Calculated properties

amorphous In-Ga-Zn-O (In:Ga:Zn = 1:1:4), Ga atom (neighbours O at 1.82, 1.83 and 1.85 Å; H at 1.68 Å; nearest metal Zn at 2.91 Å; 1.68 Å from the defect) at an O vacancy holding one H (charge +1; as H on metal; the missing O was bonded to 1 Ga and 2 Zn; nearest metals Ga at 1.7 Å, Zn at 1.9 Å, Zn at 2.9 Å, Ga at 3.4 Å and Zn at 3.4 Å) by r²SCAN (remark: not checked against measurements; a learned potential made the glass; without the cell's charged background, about 0.2 eV higher per unit of positive charge; with the core hole its sign may differ) => initial-state Ga 1s binding energy relative to the average for gallium in the defect-free film 0.77 eV, initial-state contribution to the Ga 1s binding energy shift, referenced to the same atom with no defect present 0.70 eV
bare NiSi(010), in the setting Pnma, whose b is the shortest axis, surface Si atom (bonded to 4 Ni and Si, and to S of the adsorbate; 0.1 Å above the adsorbate-free surface's top heavy atom) beside reacted H2S (split into SH (on Si) and H (on Si)), coverage 0.89 per nm² by RPBE ΔSCF on r2SCAN+rVV10 geometries (remark: its lab check passed, but had no case like this; the thin slab distorts; the surface is metastable, as it has a lower form; other products may be lower) => Si 2p3/2 binding energy (referenced to the Fermi level, calibrated to one measured line) 99.62 eV, Si 2p3/2 BE shift from the substrate signal -0.05 eV
amorphous In-Ga-Zn-O (In:Ga:Zn = 2:1:1), Ga atom (bonded to 4 O; 3.39 Å from the defect) at an O vacancy (charge 0; the missing O was bonded to 2 In and 1 Ga; nearest metals In at 1.6 Å, In at 1.8 Å, In at 2.7 Å, Ga at 2.8 Å and Ga at 3.4 Å) by r²SCAN (remark: such values missed their lab check; a learned potential made the glass) => nuclear quadrupole coupling constant C_Q of ⁷¹Ga 24.9 MHz, quadrupolar asymmetry parameter η_Q 0.24
gaseous MnBr(CO)5, name: bromopentacarbonylmanganese by binary-encounter-Bethe (BEB) theory on Hartree-Fock orbitals with an ωB97M-V threshold (remark: not checked against measurements; its ionization threshold is unsure; Hartree-Fock's electronic state may differ from DFT's) => 10 eV total electron ionisation (EI) cross-section 0.497 Å², 12 eV total electron ionisation (EI) cross-section 1.40 Å², 15 eV total electron ionisation (EI) cross-section 2.98 Å², 20 eV total electron ionisation (EI) cross-section 5.60 Å², 30 eV total electron ionisation (EI) cross-section 11.4 Å², 50 eV total electron ionisation (EI) cross-section 17.1 Å²
gas-phase reaction [InCl2(OtBu)]2 → 2 InCl2(OtBu) by a collision-limit estimate on PBE0-D3(BJ) (remark: not checked against measurements) => log10 of an upper bound on the high-pressure rate constant in s⁻¹ at 200 °C -6.8, log10 of an upper bound on the high-pressure rate constant in s⁻¹ at 300 °C -2.0, log10 of an upper bound on the high-pressure rate constant in s⁻¹ at 400 °C 1.4
bare Ru(0001) slab, reaction Hf(NMe2)4 → C8H23HfN4* + H* (by C-H scission; Hf(NMe2)4 = tetrakis(dimethylamido)hafnium) at a full inhibitor layer of acetic acid (bound by AcOH → C2H3O2* + ½ H2; 7.6 per nm²), 1.57 nm² cell by r2SCAN+rVV10 (remark: the inhibitors move aside, over an unknown barrier) => length of the reacting C–H bond in the transition-state structure 1.75 Å, length of the reacting H–Ru bond in the transition-state structure 1.76 Å, length of the reacting C–Ru bond in the transition-state structure 3.39 Å
bare (111) face of Pt, one impact of a neutral 6.8 eV Xe atom, incident at 45° from the normal, on a line that passes 1.63 Å from Pt at the top and 1.95 Å from Pt at the top, slab at 0 K, depths below the host's highest atom, negative above it by r2SCAN molecular dynamics (remark: one trajectory, not a mean) => slab KE at t = 1.3 fs 0.00 eV, slab KE at t = 24 fs 0.00 eV, slab KE at t = 44.4 fs 0.00 eV, slab KE at t = 64.8 fs 0.00 eV, slab KE at t = 85.5 fs 0.01 eV, slab KE at t = 107.2 fs 0.07 eV
amorphous In-Ga-Zn oxide (In:Ga:Zn = 10:1:1), O atom (bonded to 2 In, 1 Ga and 1 Zn; 3.61 Å from the defect) at interstitial H (charge -1; as H on metal; nearest metals In at 1.9 Å, In at 2.0 Å, Ga at 2.8 Å, Ga at 3.0 Å and In at 3.1 Å) by LAK on r2SCAN geometries (remark: such values missed their lab check; a learned potential made the glass; usually not the lowest form at this charge) => ¹⁷O quadrupole coupling constant (C_Q) 1.84 MHz